Calculated properties

## MnPtF6 (space group #148)
r²SCAN+U results
ΔEf: -2.13 eV/atom

## Li4NiSbO6 (space group #5)
r²SCAN+U results
ΔEf: -1.91 eV/atom

## HfCu4Ga3 (space group #123)
r²SCAN results
ΔEf: -0.13 eV/atom

## ScCrO3 (space group Pnma)
r²SCAN results
ΔEf: -3.13 eV/atom

## Mn2ScMoO6 (space group P1)
r²SCAN results
ΔEf: -2.44 eV/atom

## La3Cu3Bi4 (space group #220)
r²SCAN results
ΔEf: -0.77 eV/atom

## fluorite-type PtSn2 (space group #225)
r²SCAN results
ΔEf: -0.44 eV/atom

## BiScF6 (space group Fm-3m)
GGA-PBE results
ΔEf: -3.18 eV/atom

## Ge2Si7Cl (space group #166)
r²SCAN+rVV10 results
ΔEf: -0.16 eV/atom

## KCeF4 (space group #141)
r²SCAN+U results
ΔEf: -3.99 eV/atom

## Ta7Te4 (space group I-4m2)
GGA-PBE results
ΔEf: -0.05 eV/atom

## Na3BiO4 (space group C2/c)
GGA-PBE results
ΔEf: -1.36 eV/atom
measured: Na3BiO4 (P2/c): formation enthalpy = -288 kcal/mol, or -1.56 eV/atom (298 K)